HSE06 hybrid DFT run on Ge2TeS in P21/m finished: calculated bandgap = 0.86 eV